DFT results

monoclinic Eu4Sn3S2Te5 (Cm, no. 8) | MACE-MPA-0 (machine-learned potential) (remark: without LO-TO splitting) | top zone-centre optical mode 187 cm⁻¹
trigonal GaAl2P3 (P3m1, no. 156), -0.8% strain applied along the [0001] axis | MACE-MPA-0 (machine-learned potential) (remark: without LO-TO splitting) | top zone-centre optical mode 440 cm⁻¹
BaCaMnZn2As2O2 (I4mm) | SevenNet-0 (machine-learned potential) (remark: without LO-TO splitting) | top zone-centre optical mode 430 cm⁻¹
monoclinic Ba2BiTaO6, uniaxially strained by +2% along [100], zero transverse strain | DFT-PBEsol (remark: without LO-TO splitting) | top zone-centre optical mode 747 cm⁻¹
MgBeZn2O4 (I-42m) | MACE-MPA-0 (machine-learned potential) (remark: without LO-TO splitting) | top zone-centre optical mode 627 cm⁻¹
Y2RuCo3 (R-3m) | PET-OMat-S (machine-learned potential) (remark: without LO-TO splitting) | top zone-centre optical mode 237 cm⁻¹
rhombohedral RbNiF6 (R-3m, no. 166) | SevenNet-l3i5 (machine-learned potential) (remark: without LO-TO splitting) | top zone-centre optical mode 633 cm⁻¹
tetragonal NbRu2Fe (P4/mmm, no. 123) | DFT-r2SCAN (remark: without LO-TO splitting) | top zone-centre optical mode 275 cm⁻¹
rhombohedral HfMoCN (R3m, no. 160) | PET-MAD-S 1.6 (machine-learned potential) (remark: without LO-TO splitting) | top zone-centre optical mode 638 cm⁻¹
tetragonal In4GaSb5 (I-4, no. 82) | PET-OMat-S (machine-learned potential) (remark: without LO-TO splitting) | top zone-centre optical mode 185 cm⁻¹
monoclinic Cu2HgSiSSe3 (Cm, no. 8) | DFT-PBEsol (remark: without LO-TO splitting) | top zone-centre optical mode 456 cm⁻¹
rhombohedral Ge3ZnS3Se (R3m, no. 160) | PET-OMat-S (machine-learned potential) (remark: doubtful: it relaxed to a cell whose proportions differ from the given one's by over 8%; without LO-TO splitting) | top zone-centre optical mode 301 cm⁻¹
Nb2MnIr2NiAl2 (P-4m2) | DFT-PBEsol (remark: without LO-TO splitting) | top zone-centre optical mode 346 cm⁻¹
tetragonal GdCdAsO (P4/nmm, no. 129) | MACE-MPA-0 (machine-learned potential) (remark: without LO-TO splitting) | top zone-centre optical mode 390 cm⁻¹
orthorhombic HfV5 (Cmmm, no. 65) | DFT-HSE06 (remark: without LO-TO splitting) | top zone-centre optical mode 294 cm⁻¹
monoclinic La4SbP2Te (P2/m, no. 10) | PET-OMAD-S (machine-learned potential) (remark: without LO-TO splitting) | top zone-centre optical mode 230 cm⁻¹
tetragonal Ta7Ru (I4/mmm, no. 139) | DFT-HSE06 (remark: without LO-TO splitting) | top zone-centre optical mode 193 cm⁻¹
tetragonal MgCd2ZnS4 (P-42m, no. 111) | DFT-PBEsol (remark: without LO-TO splitting) | top zone-centre optical mode 342 cm⁻¹
monoclinic Au8Zn2Mg (C2/m, no. 12) | DFT-PBEsol (remark: without LO-TO splitting) | top zone-centre optical mode 255 cm⁻¹
triclinic C8H6I4 (P-1, no. 2), at 1.5 GPa | r2SCAN+D3(BJ) (remark: without LO-TO splitting) | top zone-centre optical mode 3187 cm⁻¹
cubic Ba2ScBiO6 (Fm-3m, no. 225) | MACE-MPA-0 (machine-learned potential) (remark: without LO-TO splitting) | top zone-centre optical mode 688 cm⁻¹
hexagonal YAgAl (P-6m2, no. 187) | PET-OMat-S (machine-learned potential) (remark: without LO-TO splitting) | top zone-centre optical mode 268 cm⁻¹
tetragonal NbSiSe (P4/nmm, no. 129) | rev-vdW-DF2 (remark: without LO-TO splitting) | top zone-centre optical mode 450 cm⁻¹
trigonal Cs2LiCrH6 (P-3m1, no. 164) | MACE-MPA-0 (machine-learned potential) (remark: without LO-TO splitting) | top zone-centre optical mode 1436 cm⁻¹
tetragonal Sr4CaHg (P4/mmm, no. 123) | PET-OMAD-S (machine-learned potential) (remark: without LO-TO splitting) | top zone-centre optical mode 129 cm⁻¹
orthorhombic Rb2Ag2HfS4 (C222, no. 21) | DFT-PBEsol (remark: without LO-TO splitting) | top zone-centre optical mode 366 cm⁻¹
monoclinic PbSn4O9 (C2, no. 5) | MACE-MPA-0 (machine-learned potential) (remark: without LO-TO splitting) | top zone-centre optical mode 739 cm⁻¹
K2TcFCl5 (I4mm) | DFT-PBEsol (remark: without LO-TO splitting) | top zone-centre optical mode 541 cm⁻¹
tetragonal LaAu2Li2 (I4/mmm, no. 139) | MACE-MPA-0 (machine-learned potential) (remark: without LO-TO splitting) | top zone-centre optical mode 339 cm⁻¹
RaAg2SiS4 (I222) | PET-MAD-S 1.6 (machine-learned potential) (remark: doubtful: it relaxed to a cell whose proportions differ from the given one's by over 8%; without LO-TO splitting) | top zone-centre optical mode 485 cm⁻¹
cubic TiCoCuAl (F-43m, no. 216) | DFT-HSE06 (remark: without LO-TO splitting) | top zone-centre optical mode 317 cm⁻¹
ScAu2O4 (I41/a) | MACE-MPA-0 (machine-learned potential) (remark: without LO-TO splitting) | top zone-centre optical mode 479 cm⁻¹